Calculated properties

formula & case & method & remark & free-surface segregation energy from its most stable form, off the lattice sites beside an empty Si site, in bulk NiSi2 (negative if bound) (solute left where the cleavage finds it) [eV] \\
\hline
C on the Si site at the Σ11 (113)[1-10] symmetric tilt grain boundary in fluorite NiSi2 & 1 solute atom per 0.72 nm² & DFT-r2SCAN & not checked against measurements; the cut leaves faces that lie above the crystal's plain ones & -0.96 \\